{"compound": "La2 N2 Ni2 Si1 Sn1", "space_group": "P21/m", "system": "2:2 superlattice", "method": "r2SCAN", "⟨d_NN⟩ for Si [Å]": 1.743, "⟨d_NN⟩ for Sn [Å]": 2.229}